Calculated properties

fourth transition state in the aqueous cleavage of the Si-N bond of SiF3-NHSi(OH)3 (a cluster model of silicon nitride) by HF, 3 further explicit waters, etchant at 1 mol/L, associative path; at this point: Si-N breaks by B3LYP-D4/C-PCM → Si–N_LG distance (LG: leaving group) 3.362 Å, imaginary-mode frequency νi (magnitude) 37 cm-1
first intermediate in the aqueous cleavage of the Si-N bond of Si(OH)3-N(SiH3)2 (a cluster model of silicon nitride) by F⁻ with NH4⁺, 3 further explicit waters, etchant at 1 mol/L, its parts already together, associative path; at this point: adduct by B3LYP-D4/C-PCM → Si–N_LG distance (LG: leaving group) 1.758 Å, silicon–fluorine distance in the new bond 1.764 Å, angle of the new bond relative to the bond to the leaving group 90 °
first transition state in the aqueous cleavage of the Si-N bond of Si(OH)-NH at a corner of the cage Si4(NH)6, whose other corners bear H (a cluster model of silicon nitride) by H3PO4, 3 further explicit waters, etchant at 1 mol/L, associative path; at this point: Si-O forms by B3LYP-D4/C-PCM → Si–N_LG distance (LG: leaving group) 1.897 Å, imaginary-mode frequency νi (magnitude) 90 cm-1, silicon–oxygen separation along the forming bond 2.498 Å, forming bond–leaving group bond angle 178 °
third transition state of OH⁻ attack on the silicon nitride model cluster Si(NHSiH3)2(NH2)-NHSiH3 in aqueous solution (Si–N cleavage pathway), 3 further explicit waters, etchant at 1 mol/L, associative path; at this point: Si-N breaks by B3LYP-D4/C-PCM → Si–N_LG distance (LG: leaving group) 2.414 Å, imaginary-mode frequency νi (magnitude) 97 cm-1
first intermediate in the aqueous cleavage of the Si-N bond of Si(NH2)2(OH)-NHSiH3 (a cluster model of silicon nitride) by HF with H3PO4, 3 further explicit waters, etchant at 1 mol/L, its parts already together, associative path; at this point: adduct by B3LYP-D4/C-PCM → Si–N_LG distance (LG: leaving group) 1.713 Å, silicon–fluorine distance in the new bond 1.703 Å, angle of the new bond relative to the bond to the leaving group 92 °
fifth transition state in the aqueous cleavage of the Si-N bond of Si(NH2)3-N(SiH3)2 (a cluster model of silicon nitride) by water (helped by H3PO4), 3 further explicit waters, etchant at 1 mol/L, associative path; at this point: H transfer by B3LYP-D4/C-PCM → Si–N_LG distance (LG: leaving group) 1.915 Å, imaginary-mode frequency νi (magnitude) 1046 cm-1
second transition state for cleavage of the Si-N bond in the silicon nitride cluster model Si(NH2)3-NHSiF3 by aqueous HF2⁻, 3 further explicit waters, etchant at 1 mol/L, associative path; at this point: 2 H transfers by B3LYP-D4/C-PCM → Si–N_LG distance (LG: leaving group) 1.866 Å, imaginary-mode frequency νi (magnitude) 1045 cm-1
fourth intermediate in the aqueous cleavage of the Si-N bond of Si(NH2)2-NH in the ring Si(NH2)2NH(SiH2NH)2 (a cluster model of silicon nitride) by acid hydrolysis with H3O⁺, 3 further explicit waters, etchant at 1 mol/L, associative path; at this point: adduct by B3LYP-D4/C-PCM → Si–N_LG distance (LG: leaving group) 1.932 Å, silicon–oxygen distance in the new bond 1.635 Å, angle of the new bond relative to the bond to the leaving group 94 °
first transition state in the aqueous cleavage of the Si-N bond of Si(OH)2F-NHSiH3 (a cluster model of silicon nitride) by F⁻, 3 further explicit waters, etchant at 1 mol/L, associative path; at this point: Si-F forms by B3LYP-D4/C-PCM → Si–N_LG distance (LG: leaving group) 1.708 Å, imaginary-mode frequency νi (magnitude) 120 cm-1, silicon–fluorine separation along the forming bond 2.356 Å, forming bond–leaving group bond angle 78 °
second intermediate in the aqueous cleavage of the Si-N bond of Si(CH3)(OH)2-NHSiH3 (a cluster model of SiCN) by HF with H3O⁺, 3 further explicit waters, etchant at 1 mol/L, its parts already together, associative path; at this point: adduct by B3LYP-D4/C-PCM → Si–N_LG distance (LG: leaving group) 2.026 Å, silicon–fluorine distance in the new bond 1.700 Å, angle of the new bond relative to the bond to the leaving group 172 °
third transition state in the aqueous cleavage of the Si-N bond of Si(OH)2F-NHSiH3 (a cluster model of silicon nitride) by F⁻, 3 further explicit waters, etchant at 1 mol/L, associative path; at this point: H transfer by B3LYP-D4/C-PCM → Si–N_LG distance (LG: leaving group) 2.031 Å, imaginary-mode frequency νi (magnitude) 749 cm-1
SiCN model cluster Si(CH3)(NH2)2-NHSiH3 at the first transition state of its silicon–nitrogen bond cleavage by HF in aqueous medium, 3 further explicit waters, etchant at 1 mol/L, associative path; at this point: Si-O forms by B3LYP-D4/C-PCM → Si–N_LG distance (LG: leaving group) 1.716 Å, imaginary-mode frequency νi (magnitude) 92 cm-1, silicon–oxygen separation along the forming bond 2.416 Å, forming bond–leaving group bond angle 88 °
third transition state of H2PO4⁻ attack on the silicon nitride model cluster Si(OH)3-N(SiH3)2 in aqueous solution (Si–N cleavage pathway), 3 further explicit waters, etchant at 1 mol/L, associative path; at this point: Si-N breaks by B3LYP-D4/C-PCM → Si–N_LG distance (LG: leaving group) 2.361 Å, imaginary-mode frequency νi (magnitude) 122 cm-1
intermediate 2 of the aqueous SiF3-NHSiH3 + NH2O⁻ reaction (silicon nitride cluster model, Si–N cleavage), 3 further explicit waters, etchant at 1 mol/L, associative path; at this point: adduct by B3LYP-D4/C-PCM → Si–N_LG distance (LG: leaving group) 1.735 Å, silicon–oxygen distance in the new bond 1.700 Å, angle of the new bond relative to the bond to the leaving group 125 °
first transition state in the aqueous cleavage of the Si-N bond of Si(OH)3-N(SiH3)2 (a cluster model of silicon nitride) by OH⁻ with N(CH3)4⁺, 3 further explicit waters, etchant at 1 mol/L, its parts already together, associative path; at this point: Si-O forms by B3LYP-D4/C-PCM → Si–N_LG distance (LG: leaving group) 1.768 Å, imaginary-mode frequency νi (magnitude) 175 cm-1, silicon–oxygen separation along the forming bond 2.383 Å, forming bond–leaving group bond angle 177 °
TS2 for H3PO4-assisted Si–N hydrolysis of Si(NH2)3-NHCH3 (SiCN cluster model) in water, 3 further explicit waters, etchant at 1 mol/L, associative path; at this point: 2 H transfers by B3LYP-D4/C-PCM → Si–N_LG distance (LG: leaving group) 1.983 Å, imaginary-mode frequency νi (magnitude) 879 cm-1
fourth transition state in the aqueous cleavage of the Si-N bond of Si(NH2)2F-NH2 (a cluster model of silicon nitride) by water (helped by H3PO4), 3 further explicit waters, etchant at 1 mol/L, associative path; at this point: Si-O forms and H transfer by B3LYP-D4/C-PCM → Si–N_LG distance (LG: leaving group) 1.875 Å, imaginary-mode frequency νi (magnitude) 115 cm-1, silicon–oxygen separation along the forming bond 2.722 Å, forming bond–leaving group bond angle 71 °
the second transition state in the aqueous cleavage of the Si-N bond of Si(OH)3-NH2 (a cluster model of silicon nitride) by H2SO4, 3 further explicit waters, etchant at 1 mol/L, its parts already together, associative path; at this point: Si-N breaks and 2 H transfers by B3LYP-D4/C-PCM → Si–N_LG distance (LG: leaving group) 2.912 Å, imaginary-mode frequency νi (magnitude) 80 cm-1
second intermediate in the aqueous cleavage of the Si-N bond of Si(NHSiH3)(OSiH3)(OH)-NHSiH3 (a cluster model of silicon oxynitride) by HF2⁻, 3 further explicit waters, etchant at 1 mol/L, associative path; at this point: adduct by B3LYP-D4/C-PCM → Si–N_LG distance (LG: leaving group) 1.728 Å, silicon–fluorine distance in the new bond 1.722 Å, angle of the new bond relative to the bond to the leaving group 90 °
first transition state in the aqueous cleavage of the Si-N bond of Si(NH2)3-NHSiF3 (a cluster model of silicon nitride) by HF with H3O⁺, 3 further explicit waters, etchant at 1 mol/L, its parts already together, associative path; at this point: Si-O forms and H transfer by B3LYP-D4/C-PCM → Si–N_LG distance (LG: leaving group) 1.747 Å, imaginary-mode frequency νi (magnitude) 84 cm-1, silicon–oxygen separation along the forming bond 2.479 Å, forming bond–leaving group bond angle 176 °
second intermediate in the aqueous cleavage of the Si-N bond of Si(OH)2-NH in the ring Si(OH)2NH(SiH2NH)2 (a cluster model of silicon nitride) by acid hydrolysis with H3O⁺, 3 further explicit waters, etchant at 1 mol/L, associative path; at this point: adduct by B3LYP-D4/C-PCM → Si–N_LG distance (LG: leaving group) 2.161 Å
initial intermediate in the rupture of the Si-N bond of Si(NH2)F2-NHSiH3, a molecular model of silicon nitride, by the HF2⁻ anion in water, 3 further explicit waters, etchant at 1 mol/L, associative path; at this point: adduct by B3LYP-D4/C-PCM → Si–N_LG distance (LG: leaving group) 1.731 Å
Si(NHSiH3)F2-NHSiH3 in water, before any attack on the bond shown by the dash by B3LYP-D4/C-PCM → Si–N_LG distance (LG: leaving group) 1.686 Å
fifth intermediate in the aqueous cleavage of the Si-N bond of Si(NH2)F2-N(SiH3)2 (a cluster model of silicon nitride) by water (helped by H3PO4), 3 further explicit waters, etchant at 1 mol/L, associative path; at this point: adduct by B3LYP-D4/C-PCM → Si–N_LG distance (LG: leaving group) 1.942 Å, silicon–oxygen distance in the new bond 1.614 Å, angle of the new bond relative to the bond to the leaving group 97 °